Calculated properties

- HgGaF6 [P-1]: r2SCAN hole effective mass at 16° from the normal to the ac plane 2.8 m0, hole effective mass at 11° from [011] 7.0 m0, hole effective mass m<sub>h</sub>* at 14° from [100] 8.6 m0